DFT results

compound & system & functional & maximum restoring force on the Al atom [eV/Å] & Al rise at F_max [Å] & θ_exit (from the surface normal, as the Al comes clear) [°] & in-plane kinetic energy of Al on leaving the surface [eV] & slab KE as Al clears the surface [eV] & maximum atomic displacement in the slab as the Al atom clears the surface [Å] \\
\hline
AlN(0001), with three F for every four top Al atoms & recoil ejection of Al from the surface, kick along the outward normal to the Al atom, which has 3 Al-N and 2 Al-F bonds to the surface and lies 1.69 Å below the highest atom, 1.00 nm² cell at 0 K, one trajectory after a recoil of 18.23 eV & r²SCAN molecular dynamics & 7.26 & 0.98 & 21 & 0.36 & 1.83 & 0.84 \\